{"compound": "t-phase (P42/nmc) ZrO₂ with Ge dopants on 12.5% of cation sites filling adjacent cation planes in turn, planes normal to b in the polar phase", "system": "unstrained Zr₂₈Ge₄O₆₄ supercell", "method": "LDA", "remark": "the same calculation in r2SCAN+rVV10 missed its lab check; the monoclinic phase is strongly distorted", "energy relative to the monoclinic phase [meV per formula unit]": -35.2}
{"compound": "layer-doped antipolar Pbca HfO₂ (12.5% Si on a cation basis, filling in turn neighboring cation planes whose normal is the polar phase's b axis)", "system": "unstrained Hf₂₈Si₄O₆₄ supercell", "method": "r²SCAN", "remark": "not checked against measurements; the monoclinic phase is strongly distorted", "energy relative to the monoclinic phase [meV per formula unit]": 141.2}
{"compound": "Sn:HfO₂ in the non-polar Pbcn phase, 37.5% Sn on cation sites", "system": "zero stress, one Hf₂₀Sn₁₂O₆₄ special quasirandom structure (SQS)", "method": "GGA-PBEsol", "remark": "not checked against measurements; the monoclinic phase is strongly distorted", "energy relative to the monoclinic phase [meV per formula unit]": -6.0}
{"compound": "ZrO₂, tetragonal, S.G. P42/nmc, 25% of cation sites occupied by Ge", "system": "zero stress, one Zr₂₄Ge₈O₆₄ special quasirandom structure (SQS)", "method": "r²SCAN", "remark": "the same calculation in r2SCAN+rVV10 missed its lab check; the monoclinic phase is strongly distorted; the tetragonal cell is distorted, and is tetragonal only on average", "energy relative to the monoclinic phase [meV per formula unit]": -6.2}
{"compound": "HfO₂, tetragonal, S.G. P42/nmc, 18.8% of cation sites occupied by Ge", "system": "zero stress, one Hf₂₆Ge₆O₆₄ special quasirandom structure (SQS)", "method": "HSE06 on r2SCAN+rVV10 geometries", "remark": "the same calculation in r2SCAN+rVV10 missed its lab check; the monoclinic phase is strongly distorted; the tetragonal cell is distorted, and is tetragonal only on average", "energy relative to the monoclinic phase [meV per formula unit]": 28.1}
{"compound": "tetragonal (P42/nmc) ZrO2 with Ti on 37.5% of the cation sites", "system": "stress-free, one quasi-random Zr20Ti12O64 cell", "method": "GGA-PBEsol", "remark": "the same calculation in r2SCAN+rVV10 missed its lab check; the tetragonal cell is distorted, and is tetragonal only on average", "energy relative to the monoclinic phase [meV per formula unit]": 51.2}
{"compound": "antipolar Pbca-ZrO₂ with 18.8% of the host cations replaced by lanthanum and 4.69% of the oxygen sites left vacant to compensate", "system": "zero stress, one Zr₂₆La₆O₆₁ special quasirandom structure (SQS)", "method": "HSE06 on r2SCAN+rVV10 geometries", "remark": "not checked against measurements", "energy relative to the monoclinic phase [meV per formula unit]": 6.5}
{"compound": "antipolar orthorhombic Pbca ZrO₂ with a silicon cation fraction of 12.5%", "system": "zero stress, one Zr₂₈Si₄O₆₄ special quasirandom structure (SQS)", "method": "r2SCAN+rVV10", "remark": "not checked against measurements; the monoclinic phase is strongly distorted; a more distorted form of the stress-free monoclinic phase is lower", "energy relative to the monoclinic phase [meV per formula unit]": 68.5}
{"compound": "Hf₀.₅Zr₀.₅O₂, tetragonal, S.G. P42/nmc, 37.5% of cation sites occupied by Ti", "system": "zero stress, one Ti₁₂Hf₁₀Zr₁₀O₆₄ special quasirandom structure (SQS)", "method": "r2SCAN+rVV10", "remark": "this method missed its lab check; the tetragonal cell is distorted, and is tetragonal only on average", "energy relative to the monoclinic phase [meV per formula unit]": 43.2}